| crystal | space group | system | functional | remark | result |
|---|---|---|---|---|---|
| Ti<sub>5</sub>Si<sub>4</sub> | Pnma | T = 300 K | r²SCAN | metallic, and in good metals electrons carry most of the heat; the lattice part leaves out scattering by electrons, so may be too high | κ<sub>lat</sub> (a axis) 11 W m⁻¹ K⁻¹; b-direction phonon thermal conductivity k<sub>ph</sub> 7.8 W m⁻¹ K⁻¹; lattice thermal conductivity along [001] 10 W m⁻¹ K⁻¹ |
| cubic MgO<sub>2</sub> | - | p-type conduction | PBEsol on HSE06 bands | The power factor isn't converged with the carriers' mesh of wavevectors; At their thermal speed the carriers would travel less than 0.5 nm between collisions, so transport in bands, which the calculation assumes, doesn't hold | DOS effective mass including valley degeneracy at 300 K 8.7 m_e; effective density of states N<sub>eff</sub> at 300 K 65 ×10¹⁹ per cm³; S (model, 1e18 cm⁻³, 300 K) 710 uV/K; modeled (S²σ)_max at 300 K 7.7 μW/(cm K²); ε<sub>∞</sub> 2.70; total dielectric constant (electronic + ionic) 6.2 |
| inverse trirutile Cr<sub>2</sub>WO<sub>6</sub> | P4<sub>2</sub>/mnm | - | r²SCAN+U | - | mean vibrational wavenumber of the Cr sublattice 314 cm-1; mean vibrational wavenumber of the W sublattice 187 cm-1; mean vibrational wavenumber of the O sublattice 488 cm-1 |
| CrN<sub>2</sub> | P-6m2 | - | r²SCAN | - | α<sub>e</sub> 0.011; binding energy of the electron polaron 0.89 meV; polaron effective mass m*<sub>p</sub> (electron) 1.1 m_e; Fröhlich α (holes) 0.008; polaron binding energy for holes 0.67 meV; polaron mass for holes 0.64 m_e |
| Al<sub>2</sub>GeO<sub>4</sub>(OH)<sub>2</sub> | C2/c | - | r²SCAN | - | enthalpy of formation -2.3 eV atom⁻¹ |
| Ba<sub>2</sub>Zr<sub>7</sub>O<sub>16</sub> | R-3 | p-type conduction | HSE06 + spin-orbit coupling | - | Seebeck coefficient at 600 K and a carrier concentration of 1e+18 cm⁻³ 742 uV/K; Seebeck coefficient at 600 K and a carrier concentration of 1e+19 cm⁻³ 544 uV/K; Seebeck coefficient at 600 K and a carrier concentration of 1e+20 cm⁻³ 348 uV/K; Seebeck coefficient at 600 K and a carrier concentration of 1e+21 cm⁻³ 173 uV/K |
| CaAl2O(BO3)2 | R-3c | at 300 K | r²SCAN | - | κ<sub>lat</sub> (a axis) 4.8 W m⁻¹ K⁻¹; b-direction phonon thermal conductivity k<sub>ph</sub> 4.8 W m⁻¹ K⁻¹; lattice thermal conductivity along [001] 3.9 W m⁻¹ K⁻¹ |
| CrN<sub>2</sub>Se<sub>2</sub> | C2/m | - | r²SCAN+rVV10 | may be too low, without LO-TO splitting | largest phonon frequency in the Brillouin zone 2402 cm-1 |
| Sc<sub>2</sub>Zn<sub>5</sub>Al | Amm2 | - | r²SCAN | - | energy below which phonons contribute half of the electrical resistivity at 77 K 13 meV |
| Fe-langasite Sr<sub>3</sub>Fe<sub>3</sub>TaSi<sub>2</sub>O<sub>14</sub> | - | - | r²SCAN+U | - | abs(m<sub>spin</sub>) on Fe (SOC) 3.82 μ_B; total m<sub>s</sub> (with SOC) 5.00 μB per formula unit |
| InS | Pnnm | - | r²SCAN + spin-orbit coupling | - | intrinsic a-axis conductivity normalised by the relaxation time τ at 900 K 0.00010 ×10¹⁸ per Ω m s; σ<sub>bb</sub>/τ at zero doping and T = 900 K 0.00013 ×10¹⁸ per Ω m s; conductivity-to-relaxation-time ratio (undoped, c direction, 900 K) 9.9e-05 ×10¹⁸ per Ω m s |
| NaGdTiO4 | Pbcm | - | r²SCAN | has imaginary modes | most negative vibrational frequency of the lattice -82 cm-1; largest phonon frequency in the Brillouin zone 917 cm-1; highest LO phonon frequency at Γ 912 cm-1 |